DFT results

1. In$_{2}$BaTe$_{2}$S$_{2}$ (space group No. 66), T = 600 K: r2SCAN+rVV10 phonon frequency below which 50% of the heat is carried 30 cm^-1, phonon frequency below which 90% of the heat is carried 100 cm^-1
2. PtB$_{2}$S$_{4}$O$_{16}$ (space group No. 2): r2SCAN+rVV10 (remark: without LO-TO splitting) highest phonon wavenumber at q = 0 (without LO–TO splitting) 1407 cm^-1
3. orthorhombic gallium(III) selenide, p-type carriers: r2SCAN + spin-orbit coupling (remark: The undoped crystal's own electrons and holes change the coefficient by 10 μV/K or more up to 10¹⁸ per cm³ at 900 K, and the second set's often at heavier doping and lower temperature too. Those values hang on the gap, and on giving electrons and holes the same relaxation time. r2SCAN usually makes a gap too narrow. HSE06 gives these bands a gap of 1.61 eV) Seebeck coefficient α for a doping density of 1e+18/cm³ at room temperature 548 uV/K, Seebeck coefficient α for a doping density of 1e+19/cm³ at room temperature 352 uV/K, Seebeck coefficient α for a doping density of 1e+20/cm³ at room temperature 169 uV/K, Seebeck coefficient α for a doping density of 1e+21/cm³ at room temperature 39 uV/K
4. ZrP2Se6 (space group R3), electrons: HSE06 + spin-orbit coupling Seebeck coefficient α for a doping density of 1e+18/cm³ at 900 K -759 uV/K, Seebeck coefficient α for a doping density of 1e+19/cm³ at 900 K -561 uV/K, Seebeck coefficient α for a doping density of 1e+20/cm³ at 900 K -362 uV/K, Seebeck coefficient α for a doping density of 1e+21/cm³ at 900 K -163 uV/K